Simulation summary

Sn$_{3}$PbCd$_{4}$S$_{8}$ (space group Pmm2, No. 25) was studied in GGA-PBEsol, where its mixing energy relative to Pb$_{5}$Sn$_{3}$S$_{8}$ and Cd$_{5}$Sn$_{3}$S$_{8}$ in the Pmm2 structure equals 5.404 meV per atom.